* antiperovskite Fe3RhN in Pm-3m, +1% biaxial strain in the (001) plane, other dimensions held: MACE-MPA-0 (machine-learned potential) strain energy Es 2.439 meV atom⁻¹, mean biaxial stress (tension positive) 3.373 GPa
* CaCdC2O6 in R-3, +1.5% biaxial strain in the (10-10) plane: PET-OMat-S (machine-learned potential) strain energy Es 1.949 meV atom⁻¹, mean biaxial stress (tension positive) 1.684 GPa
* wolframite-type MgWO4 in P2/c, -3% biaxial strain in the (010) plane, other dimensions held: r2SCAN meta-GGA strain energy Es 26.01 meV atom⁻¹, mean biaxial stress (tension positive) -13.02 GPa
* L10 NiFe, +0.8% uniaxial strain along [001]: EAM (force field) strain energy Es 0.152 meV atom⁻¹, uniaxial stress σ (positive in tension) 0.576 GPa
* GaAlAs2 in Cm, +1.6% biaxial strain in the (100) plane: GFN1-xTB (tight binding) strain energy Es 4.654 meV atom⁻¹, mean biaxial stress (tension positive) 1.980 GPa
* FeCo3 in Pmm2, no. 25, +1% biaxial strain in the (001) plane: CHGNet 0.3.0 (machine-learned potential) strain energy Es 1.059 meV atom⁻¹, mean biaxial stress (tension positive) 1.439 GPa
* Ag2MgHgAs2S6 in P1, no. 1, +1.5% uniaxial strain along [100]: r2SCAN meta-GGA strain energy Es 0.819 meV atom⁻¹, uniaxial stress σ (positive in tension) 0.826 GPa
* InAl2P3 in P3m1, no. 156, -1.2% biaxial strain in the (0001) plane: GFN1-xTB (tight binding) strain energy Es 2.910 meV atom⁻¹, mean biaxial stress (tension positive) -1.704 GPa
* ordered Ge0.25Si0.75C in P3m1, no. 156, +1.5% biaxial strain in the (0001) plane: PET-MAD-S 1.6 (machine-learned potential) strain energy Es 8.034 meV atom⁻¹, mean biaxial stress (tension positive) 7.762 GPa
* Mg2GeSiO6 in Cc, +2.4% uniaxial strain along [010]: SevenNet-l3i5 (machine-learned potential) strain energy Es 1.999 meV atom⁻¹, uniaxial stress σ (positive in tension) 2.243 GPa
* LaAgO2 in P-6m2, no. 187, -4.5% biaxial strain in the (0001) plane: r2SCAN meta-GGA (remark: doubtful: it includes the strain energy of another functional's geometry) strain energy Es 30.01 meV atom⁻¹
* NaMnF4 in P2_1/c, no. 14, +1% biaxial strain in the (001) plane: PET-OMat-S (machine-learned potential) strain energy Es 0.634 meV atom⁻¹, mean biaxial stress (tension positive) 0.740 GPa
* WN in P63/mmc, -3% biaxial strain in the (0001) plane: PET-OMat-S (machine-learned potential) strain energy Es 48.07 meV atom⁻¹, mean biaxial stress (tension positive) -26.74 GPa
* TiBr4 in C2/c, +2.4% biaxial strain in the (001) plane: PET-MAD-S 1.6+D3(BJ) (machine-learned potential) strain energy Es 2.129 meV atom⁻¹, mean biaxial stress (tension positive) 0.441 GPa
* SnWO5 in Pmn2_1, no. 31, -4.5% biaxial strain in the (010) plane, other dimensions held: r2SCAN meta-GGA (remark: doubtful) strain energy Es 91.85 meV atom⁻¹
* ordered In0.4Al0.6As in R3m, no. 160, -3% biaxial strain in the (0001) plane: PET-OMat-S+D3(BJ) (machine-learned potential) strain energy Es 19.63 meV atom⁻¹, mean biaxial stress (tension positive) -4.338 GPa
* MnCo in R-3m, no. 166, +2% uniaxial strain along [11-20], other dimensions held: MEAM (force field) strain energy Es 3.656 meV atom⁻¹, uniaxial stress σ (positive in tension) 4.947 GPa
* ordered Hf0.75Zr0.25O2 in Amm2, no. 38, -2.4% uniaxial strain along [010], other dimensions held: DFT (PBE) (remark: doubtful: it includes the strain energy of another functional's geometry) strain energy Es 25.18 meV atom⁻¹
* MgCdZnO3 in P3m1, -2% biaxial strain in the (0001) plane: PET-OMat-S (machine-learned potential) strain energy Es 7.874 meV atom⁻¹, mean biaxial stress (tension positive) -5.844 GPa
* ordered In1.5Ga0.5O3 in R3, no. 146, -1% biaxial strain in the (0001) plane: MACE-MPA-0 (machine-learned potential) strain energy Es 2.460 meV atom⁻¹, mean biaxial stress (tension positive) -3.218 GPa
* WMoSTe3 in Imm2, no. 44, -2% biaxial strain in the (010) plane: rev-vdW-DF2 (remark: doubtful) strain energy Es 10.93 meV atom⁻¹
* alpha-gallium nitride, +2.4% uniaxial strain along [1-100]: Stillinger-Weber (force field) strain energy Es 5.766 meV atom⁻¹, uniaxial stress σ (positive in tension) 6.774 GPa
* PbSiGe2 in P3m1, no. 156, +1.2% shear strain between [11-20] and [1-100]: MACE-MPA-0 (machine-learned potential) strain energy Es 0.263 meV atom⁻¹, tangential stress 0.258 GPa
* O3-NaRuO2, -3% uniaxial strain along [0001]: PET-OMat-S+D3(BJ) (machine-learned potential) strain energy Es 3.959 meV atom⁻¹, uniaxial stress σ (positive in tension) -3.985 GPa
* Sr2TiMnO6 in Fm-3m, no. 225, -1.2% biaxial strain in the (001) plane: MACE-MPA-0 (machine-learned potential) strain energy Es 2.259 meV atom⁻¹, mean biaxial stress (tension positive) -2.949 GPa
* Al4Zr2C5 in R-3m, no. 166, +1.5% biaxial strain in the (0001) plane: PET-MAD-S 1.6 (machine-learned potential) strain energy Es 7.379 meV atom⁻¹, mean biaxial stress (tension positive) 6.364 GPa
* chalcopyrite silver gallium selenide in I-42d, no. 122, -1.2% biaxial strain in the (001) plane: DFT (PBEsol) strain energy Es 1.271 meV atom⁻¹, mean biaxial stress (tension positive) -0.706 GPa
* ordered CoGe0.25Si0.75 in R3, no. 146, +2.25% shear strain between [11-20] and [0001]: GFN1-xTB (tight binding) strain energy Es 1.447 meV atom⁻¹, tangential stress 1.788 GPa
* ordered Ge0.25Si0.75 in R3m, no. 160, -1% biaxial strain in the (0001) plane: Tersoff (force field) strain energy Es 2.717 meV atom⁻¹, mean biaxial stress (tension positive) -2.134 GPa
* half-Heusler ErNiSb, -0.75% biaxial strain in the (001) plane: PET-OMat-S (machine-learned potential) strain energy Es 1.579 meV atom⁻¹, mean biaxial stress (tension positive) -1.636 GPa
* TaNb5N6 in Pmm2, no. 25, +2% uniaxial strain along [100]: DFT (PBE) strain energy Es 5.768 meV atom⁻¹, uniaxial stress σ (positive in tension) 8.915 GPa
* CrFeNi2P2 in P-62m, no. 189, -3% biaxial strain in the (0001) plane: PET-OMat-S (machine-learned potential) strain energy Es 15.42 meV atom⁻¹, mean biaxial stress (tension positive) -8.844 GPa